Calculated properties

With r2SCAN ΔSCF, we obtain for an In atom (neighbours O at 2.09, 2.16, 2.17, 2.24 and 2.33 Å; H at 1.88 Å; nearest metal Ga at 3.07 Å; 1.88 Å from the defect) at interstitial H (charge -1; as H on metal; nearest metals In at 1.9 Å, In at 1.9 Å, In at 2.9 Å, Zn at 3.3 Å and Ga at 3.4 Å) in amorphous oxide with a metal composition of In:Ga:Zn = 2:1:1 (remark: not checked against measurements; a learned potential made the glass; usually not the lowest form at this charge; without the cell's charged background, about 0.2 eV higher per unit of positive charge) an In 3d BE shift vs. mean In BE of the defect-free film of -0.27 eV.
Calculations on an In atom (with a share of the trapped electrons; neighbours O at 2.10, 2.16 and 2.35 Å; nearest metal Zn at 2.76 Å; 2.58 Å from the defect) at interstitial H (charge -1; as a hydroxyl; nearest metals Ga at 2.4 Å, Zn at 2.5 Å, Zn at 2.5 Å, In at 2.6 Å and Ga at 2.8 Å) in amorphous In-Ga-Zn oxide (In:Ga:Zn = 1:2:1) with r2SCAN ΔSCF (remark: not checked against measurements; a learned potential made the glass; metals trap two of the electrons, and in HSE06 such forms are almost never as stable as charge +1; without the cell's charged background, about 0.2 eV higher per unit of positive charge) yield an In 3d BE shift vs. mean In BE of the defect-free film of -0.32 eV.
Calculations on an In atom (bonded to 5 O at 2.12 to 2.19 Å and 1 F at 2.36 Å; bonded to the added F; 1.8 Å into the amorphous InGaZnO4 from the interface) at an O vacancy with added 2 F (charge 0; 1.5 Å into the amorphous InGaZnO4 from the interface) in a stack of amorphous SiO2 on amorphous InGaZnO4 (model 2) with PBEsol ΔSCF on HSE06 geometries (remark: atoms' shifts narrowly missed their lab check; one small model of the interface; includes a wider rearrangement of the stack) yield an In 3d core-electron binding energy shift (ΔCEBE), zeroed at the interior average of the amorphous InGaZnO₄ film without the defect of 0.65 eV, an initial-state component of the In 3d binding-energy shift, referenced to the average peak position inside the pristine a-InGaZnO₄ of 0.49 eV and an In 3d final-state shift, referenced to the mean peak position in the interior of the pristine amorphous InGaZnO₄ of 0.16 eV.
With LAK ΔSCF on r2SCAN geometries, we obtain for an In atom (neighbours O at 2.05, 2.09, 2.13 and 2.26 Å; nearest metal Ga at 3.19 Å; 2.76 Å from the defect) at an O vacancy (charge +2; the missing O was bonded to 1 In and 2 Ga; nearest metals Ga at 2.4 Å, Zn at 2.7 Å, Ga at 2.7 Å, In at 2.8 Å and Zn at 2.8 Å) in amorphous InGaZnO₄ quenched at 3 K/ps (remark: not checked against measurements; a learned potential made the glass; without the cell's charged background, about 0.2 eV higher per unit of positive charge) an In 3d BE shift vs. mean In BE of the defect-free film of 0.96 eV.
Calculations on an In atom (bonded to 5 O at 2.12 to 2.27 Å; 5.0 Å into the amorphous In2O3 from the interface) in a stack of HfO₂ on In₂O₃ (both amorphous) with PBEsol ΔSCF on HSE06 geometries (remark: atoms' shifts narrowly missed their lab check; one small model of the interface) yield a ΔBE(In 3d) vs. the amorphous In₂O₃ interior mean of 0.30 eV, a ΔEB(In 3d, initial state) relative to the amorphous In₂O₃ interior mean of 0.31 eV and a final-state screening component of the In 3d XPS shift from the mean line in the bulk-like region of the amorphous In₂O₃ of -0.01 eV.
With LAK ΔSCF on r2SCAN geometries, we obtain for an In atom (neighbours O at 2.06, 2.06, 2.11 and 2.14 Å; nearest metal Zn at 3.19 Å; 2.31 Å from the defect) at an O vacancy (charge +2; the missing O was bonded to 2 In and 1 Ga; nearest metals In at 2.3 Å, In at 2.4 Å, Ga at 2.6 Å, Zn at 3.4 Å and Ga at 3.5 Å) in amorphous oxide with a metal composition of In:Ga:Zn = 3:1:2 (remark: not checked against measurements; a learned potential made the glass; without the cell's charged background, about 0.2 eV higher per unit of positive charge) an In 3d BE shift vs. mean In BE of the defect-free film of 0.86 eV.
With LAK ΔSCF on r2SCAN geometries, we obtain for an In atom (neighbours O at 2.06, 2.12, 2.14, 2.14 and 2.17 Å; nearest metal Ga at 2.87 Å; 2.61 Å from the defect) at interstitial H (charge +1; as a hydroxyl; nearest metals Zn at 2.5 Å, In at 2.6 Å, In at 2.9 Å, In at 3.1 Å and Ga at 3.2 Å) in amorphous oxide with a metal composition of In:Ga:Zn = 4:2:3 (remark: not checked against measurements; a learned potential made the glass; without the cell's charged background, about 0.2 eV higher per unit of positive charge) an In 3d BE shift vs. mean In BE of the defect-free film of 0.38 eV.
With HSE06 ΔSCF on r2SCAN geometries, we obtain for the In–S complex (In_Si–S_Si) in diamond cubic Si [Fd-3m] (charge +1, atom: In with 3 Si at 2.51 Å and 1 S at 2.73 Å, part of the defect) (remark: such values missed their lab check, which had only other elements; one k-point can split like atoms by about 0.3 eV) an In 3d core-level binding energy shift relative to substitutional In on the Si site in charge state -1 of 1.32 eV.
With HSE06 ΔSCF on r2SCAN geometries, we obtain for an In atom (neighbours O at 2.11, 2.14, 2.14, 2.23 and 2.25 Å; nearest metal In at 2.96 Å; 3.76 Å from the defect) at an O vacancy (charge +2; the missing O was bonded to 4 In and 1 Ga; nearest metals Ga at 2.2 Å, In at 2.2 Å, In at 2.4 Å, In at 2.5 Å and In at 2.6 Å) in a-In-Ga-O (cation ratio In:Ga = 3:1) (remark: not checked against measurements; a learned potential made the glass; includes a lasting rearrangement of the glass; without the cell's charged background, about 0.2 eV higher per unit of positive charge) an In 3d BE shift vs. mean In BE of the defect-free film of 0.47 eV.
With LAK ΔSCF on r2SCAN geometries, we obtain for the metal atom (of those within 4 Å) whose 1s level changes most at an O vacancy (charge +2) in amorphous oxide with a metal composition of In:Ga:Zn = 3:1:1 (remark: not checked against measurements; a learned potential made the glass; without the cell's charged background, about 0.2 eV higher per unit of positive charge; some sites aren't minima in HSE06; some sites include a lasting rearrangement of the glass) an In 3d binding energy minus its mean value in the defect-free film (averaged over 10 In sites) of 0.40 eV, an In 3d BE shift vs. the defect-free film's In mean (lowest of 10 In sites) of 0.04 eV, an In 3d binding energy minus its mean over In atoms in the defect-free film, highest of 10 sites where the atom in question is In of 0.80 eV, a mean In 3d core-level binding-energy shift over the 3 sites bonded to 4 O (relative to the In mean in the defect-free film) of 0.62 eV and a mean In 3d core-level binding-energy shift over the 7 sites bonded to 5 O (relative to the In mean in the defect-free film) of 0.30 eV.
With r2SCAN ΔSCF, we obtain for the Zn–H complex (Zn_In–Hᵢ) in bixbyite In₂O₃ [Ia-3] (charge 0, on the In site with 6 O at 2.13 to 2.23 Å, atom: In with 6 O at 2.12 to 2.50 Å, 3.4 Å from the defect) (remark: such values missed their lab check, which had only other elements) an indium 3d core-electron binding energy minus its value at the same site in the defect-free lattice of 0.24 eV, an In 3d XPS chemical shift vs. the mean of all indium sites in the defect-free crystal of 0.25 eV, an initial-state contribution to the In 3d core-level shift relative to the same site in the perfect crystal of 0.23 eV and a final-state contribution to the In 3d core-level shift relative to the same site in the perfect crystal of 0.01 eV.
Calculations on an In atom (with a share of the trapped electrons; neighbours O at 2.10, 2.20, 2.23 and 2.45 Å; nearest metal In at 2.93 Å; 1.74 Å from the defect) at an O vacancy holding one H (charge -1; as H on metal; the missing O was bonded to 3 In; nearest metals In at 1.7 Å, In at 1.9 Å, In at 2.4 Å, Ga at 3.4 Å and In at 3.4 Å) in a-In-Ga-O (cation ratio In:Ga = 1:1) with LAK ΔSCF on r2SCAN geometries (remark: not checked against measurements; a learned potential made the glass; metals trap two of the electrons, and in HSE06 such forms are almost never as stable as charge +1; without the cell's charged background, about 0.2 eV higher per unit of positive charge) yield an In 3d BE shift vs. mean In BE of the defect-free film of -0.24 eV.